Computed values

The (0001) surface of Bi6SnTe10 [R-3m] (ending in Te over Bi, Te, Bi, Te, Te, Bi, Te and Sn) was studied in r2SCAN+rVV10, where its cleavage energy equals 19.8 meV/Å² and its tensile surface stress averaged over directions equals 0.2 N/m.
The point defect Cr_{Cu} in CuAlGeS4 [I-4, No. 82] (at the allowed chemical potentials that minimize its formation energy) was studied in r2SCAN with HSE06 band edges (remark: further charges may be stable), where its formation energy with Fermi level in mid gap equals 1.73 eV.
The (111) surface of Ag2CdSnSe3S [Cm] (ending in Ag over Se, from the bulk band edges) was studied in r2SCAN+rVV10, where its electron affinity equals 5.29 eV.
Within r2SCAN+rVV10 with HSE06 band edges, Nb on Hf's site in 1T-HfS2 [P-3m1] is found to have a transition level above valence band (+1/0) of 0.97 eV, a transition level below conduction band (+1/0) of 0.89 eV, a transition level above valence band (0/-1) of 1.45 eV and a transition level below conduction band (0/-1) of 0.41 eV.
Within r²SCAN, C_{Ge}-F_{i} in diamond-cubic germanium is found to have a transition level above valence band (+1/-1) of 0.04 eV.
Within HSE, the point defect H_{i} in β-distrontium silicate [P21/c, No. 14] is found to have a transition level above valence band (+1/-1) of 4.30 eV and a transition level below conduction band (+1/-1) of 2.04 eV.
Within r2SCAN with HSE06 band edges, the point defect V_{O} in Ca4LaO(BO3)3 (lanthanum calcium oxoborate) [Cm, No. 8] (2a (0.17, 0, 0.08)) is found to have an emission width at 300 K (electron capture at charge +2) of 0.64 eV.
The point defect W_{i} in Lu2WO6 [P212121, No. 19] was studied in HSE (remark: further charges may be stable; From another starting structure this defect rearranged the whole cell, so a lower form exists, its energies are upper limits, and its levels may be wrong), where its transition level above valence band (+6/+5) equals 2.03 eV, its transition level below conduction band (+6/+5) equals 2.94 eV, its transition level above valence band (+5/+2) equals 2.73 eV, its transition level below conduction band (+5/+2) equals 2.24 eV, its transition level above valence band (+2/+1) equals 3.34 eV and its transition level below conduction band (+2/+1) equals 1.62 eV.